Task: estimate the HSE06+D3(BJ) result for BiSbS2Te [P2/m].
Answer: shear modulus (Hill average) 25.34 GPa, Young's modulus (Hill average) 63.38 GPa, highest zone-centre vibration of the computed cell 269.6 cm⁻¹ and Poisson's ratio (Hill average) 0.251

Task: estimate the PET-OMAD-S (machine-learned potential) result for In5Ga2As7 [I-4m2].
Answer: shear modulus (Hill average) 26.38 GPa, Young's modulus (Hill average) 68.14 GPa, elastic constant C11 94.73 GPa, elastic constant C12 24.10 GPa, elastic constant C13 43.60 GPa and elastic constant C33 77.68 GPa